Computed values

formula; symmetry; theory; result
Co-Pt compound Co2Pt; C2/m, #12; r2SCAN+SOC; "anisotropy constant K 3.16 MJ/m³; magneto-crystalline anisotropy energy E_MCA 0.37 meV per magnetic atom; μ₀H_a 5.8 T; κ (magnetic hardness) 1.47; theoretical maximum energy product 367 kJ/m³"
Hf-Cr-Ir compound Hf2CrIr; P4/mmm, #123; r2SCAN+SOC; "anisotropy constant K 0.73 MJ/m³; magneto-crystalline anisotropy energy E_MCA 0.31 meV per magnetic atom"
FeSr2O3Br; P4/nmm, #129; r2SCAN+SOC; "anisotropy constant K -0.17 MJ/m³; magneto-crystalline anisotropy energy E_MCA -0.12 meV per magnetic atom"
Ti2CrNiRh2Al2; P-4m2; r2SCAN+SOC; "anisotropy constant K -0.041 MJ/m³; magneto-crystalline anisotropy energy E_MCA -0.014 meV per magnetic atom"
cobalt nickel indium nitride CoNi2InN; P4/mmm, #123; r2SCAN+SOC; "anisotropy constant K -0.19 MJ/m³; magneto-crystalline anisotropy energy E_MCA -0.069 meV per magnetic atom"
YFeAs2O8; I-4m2, #119; r2SCAN+SOC; "anisotropy constant K 0.0001 MJ/m³; magneto-crystalline anisotropy energy E_MCA 0.0001 meV per magnetic atom"
MnNi6Ir; P4/mmm; r2SCAN+SOC; "anisotropy constant K 7.89 MJ/m³; magneto-crystalline anisotropy energy E_MCA 0.65 meV per magnetic atom; μ₀H_a 16 T; κ (magnetic hardness) 2.53; theoretical maximum energy product 308 kJ/m³"
Ni-Pd-Pt compound NiPd4Pt2; Cmmm, #65; r2SCAN+SOC; "anisotropy constant K 0.036 MJ/m³; magneto-crystalline anisotropy energy E_MCA 0.023 meV per magnetic atom"
palladium vanadium sulfide PdVS2; R-3m, #166; r2SCAN+SOC; "anisotropy constant K 0.036 MJ/m³; magneto-crystalline anisotropy energy E_MCA 0.015 meV per magnetic atom"
Mn-Cu-Zn compound MnCu4Zn; P4/mmm, #123; r2SCAN+SOC; "anisotropy constant K -0.43 MJ/m³; magneto-crystalline anisotropy energy E_MCA -0.20 meV per magnetic atom"
radium manganese arsenide RaMn2As2; I4/mmm, #139; r2SCAN+SOC; "anisotropy constant K 0.37 MJ/m³; magneto-crystalline anisotropy energy E_MCA 0.14 meV per magnetic atom"
V-Mn-Ru compound V5MnRu2; I4/mmm, #139; r2SCAN+SOC; "anisotropy constant K -0.13 MJ/m³; magneto-crystalline anisotropy energy E_MCA -0.014 meV per magnetic atom"
Ti-Mn compound Ti2Mn; I4/mmm, #139; r2SCAN+SOC; "anisotropy constant K -0.089 MJ/m³; magneto-crystalline anisotropy energy E_MCA -0.0082 meV per magnetic atom"
Co-Ti-Sn compound Co2TiSn; P63/mmc, #194; r2SCAN+SOC; "anisotropy constant K -0.39 MJ/m³; magneto-crystalline anisotropy energy E_MCA -0.071 meV per magnetic atom"
V-Pt compound V2Pt; Fmmm, #69; r2SCAN+SOC; "anisotropy constant K 0.33 MJ/m³; magneto-crystalline anisotropy energy E_MCA 0.043 meV per magnetic atom"
titanium manganese gallium carbide Ti3MnGa2C2; P3m1, #156; r2SCAN+SOC; "anisotropy constant K -0.14 MJ/m³; magneto-crystalline anisotropy energy E_MCA -0.089 meV per magnetic atom"
ScZrFeRh; P4mm; r2SCAN+SOC; "anisotropy constant K 0.0043 MJ/m³; magneto-crystalline anisotropy energy E_MCA 0.0017 meV per magnetic atom"
Fe2YGeSi; I4mm, #107; r2SCAN+SOC; "anisotropy constant K -0.62 MJ/m³; magneto-crystalline anisotropy energy E_MCA -0.16 meV per magnetic atom"
Fe-Ni-Al compound FeNi4Al; C2/m, #12; r2SCAN+SOC; "anisotropy constant K 0.0096 MJ/m³; magneto-crystalline anisotropy energy E_MCA 0.0040 meV per magnetic atom"
NaTlMnCl4; P21/m; r2SCAN+SOC; anisotropy constant K 0.015 MJ/m³
W-Cr-Ni-Ir compound WCrNiIr; Pmmm, #47; r2SCAN+SOC; "anisotropy constant K 2.47 MJ/m³; magneto-crystalline anisotropy energy E_MCA 0.81 meV per magnetic atom; μ₀H_a 28 T; κ (magnetic hardness) 7.97; theoretical maximum energy product 10 kJ/m³"
chromium tin nitride Cr3SnN; P-4m2, #115; r2SCAN+SOC; "anisotropy constant K 0.38 MJ/m³; magneto-crystalline anisotropy energy E_MCA 0.055 meV per magnetic atom"
Gd2O2Se; P-3m1; r2SCAN+SOC; "anisotropy constant K 0.044 MJ/m³; magneto-crystalline anisotropy energy E_MCA 0.012 meV per magnetic atom"
CaFe2(P2O7)2; P-1; r2SCAN+SOC; "anisotropy constant K 0.026 MJ/m³; magneto-crystalline anisotropy energy E_MCA 0.020 meV per magnetic atom"